O vacancy with added N near the amorphous Al2O3/amorphous InGaZnO4 interface, within non-crystalline Al2O3, 5.1 Å from interface no. 2 by HISS (remark: one site in one model; the same calculation in HSE06 missed its lab check) -> thermodynamic transition level ε(0/-1) relative to the valence band maximum of amorphous InGaZnO4 3.30 eV
N on O's site near the interface of amorphous SiO2 on amorphous InGaZnO4 (model 2), within non-crystalline InGaZnO4, 6.4 Å from interface no. 1 by HISS (remark: one site in one model; a metastable level in HSE06; the glass itself may hold the carrier; includes a wider rearrangement of the stack; an unsure charge correction; the same calculation in HSE06 missed its lab check) -> thermodynamic transition level ε(+4/+3) relative to the valence band maximum of amorphous InGaZnO4 2.87 eV